First-principles data

Task: estimate the GGA-PBEsol result for orthorhombic Co6PtNi5 (No. 71).
Answer: formation energy -0.01 eV per atom

Task: estimate the B1WC result for triclinic C7H6FN3O4S2 (No. 1) (+2.4% biaxial strain parallel to (001), zero out-of-plane strain).
Answer: calculated band gap E_g 4.69 eV